Compound	Symmetry	Case	Functional	Remark	Result
GaN	-	B_Ga–As_N center, charge +2, C1 symmetry, local vibrational mode: the 5th highest of 8, mainly a stretch of As-B, in a phonon gap	r2SCAN meta-GGA	-	fraction of the mode's kinetic energy on one N atom 1.54 Å from the defect B atom 0.35; mode kinetic energy fraction on the defect B 0.30; fraction of the mode's kinetic energy on one N atom 1.55 Å from the defect B atom 0.12; fraction of the mode's kinetic energy on one N atom 1.53 Å from the defect B atom 0.07; angle of the mode eigenvector to the crystallographic c axis at the defect's boron atom 64 °
zinc-blende GaAs	F-43m	interstitial N, charge +1, Cs symmetry, local vibrational mode: the 3rd highest of 3	r2SCAN meta-GGA	the structure may be metastable in r2SCAN; may lie within the host's longitudinal optical band	mode kinetic energy fraction on As at 1.90 Å from the defect N atom (higher value of 2 such neighbors) 0.21; mode kinetic energy fraction on As at 1.90 Å from the defect N atom (lower value of 2 such neighbors) 0.21; squared amplitude of the normalized mass-weighted eigenvector on a Ga atom 1.86 Å from the defect N 0.19; mode kinetic energy fraction on the defect N 0.19